{"formula": "PtIr₅Mo₂", "sg": "Amm2", "case": "point defect v_Ir (q = 0) (site 2 of 3), pure-element reservoirs, 32-atom supercell", "xc": "PBEsol", "E_f [eV]": 2.22}
{"formula": "RhCs₃F₆", "sg": "R3̄", "case": "point defect v_F (q = 0), 30 atoms per supercell", "xc": "r2SCAN", "theoretical max. energy gap near E_F [eV]": 1.592, "theoretical energy gap between occupied and unoccupied states [eV]": 1.592}
{"formula": "beta-TiAl₂O₅", "sg": "Cmcm", "case": "point defect Ta_Ti, 1 out of 6", "xc": "WC", "remark": "doubtful: it includes the strain energy of another functional's geometry", "substitution energy [eV]": 1.88}
{"formula": "NaO", "sg": "C2/m", "xc": "HSE06", "theoretical bandgap [eV]": 4.01}
{"formula": "Cu₄ScP₂(112̄0)", "sg": "R3̄m", "case": "slab thickness = 9.8 Å", "xc": "r2SCAN", "average DOS within approximately ±0.2 eV of the Fermi level [states/eV per atom]": 0.275}
{"formula": "MoNb₂TaC₂", "sg": "P3m1", "xc": "r2SCAN+SOC", "average DOS within approximately ±0.4 eV of the Fermi level [states/eV per atom]": 0.355}
{"formula": "B2 AlRu", "sg": "Pm3̄m", "case": "point defect Sb_Ru, 1 out of 16", "xc": "mBEEF", "substitution energy [eV]": 1.32}
{"formula": "Pd₄HfMg₃(110)", "sg": "P4/mmm", "case": "slab thickness = 9.2 Å", "xc": "r2SCAN", "average DOS within approximately ±0.2 eV of the Fermi level [states/eV per atom]": 0.467}
{"formula": "NaLa2TlSe2S2", "sg": "P2/m", "xc": "PBEsol", "mean separation ⟨d⟩ between selenium and its 6 closest neighbors [Å]": 3.055, "mean separation ⟨d⟩ between sulfur and its 6 closest neighbors [Å]": 3.063}
{"formula": "ZnZr₅(110)", "sg": "P4/mmm", "case": "slab thickness = 4.5 Å", "xc": "HSE06", "theoretical bandgap [eV]": 0.00}
{"formula": "Ga₆Pd₃NiCa", "sg": "P6̄m2", "xc": "PET-OMat-S (machine-learned potential)", "cell volume per atom [A^3/atom]": 16.9}
{"formula": "RbTaSBr4", "sg": "C2", "case": "neutral Br vacancy (3-fold site), 28-atom cell", "xc": "r2SCAN", "total spin magnetic moment of the cell [Bohr magnetons]": 1, "maximum site-projected spin moment [Bohr magnetons]": 0.372}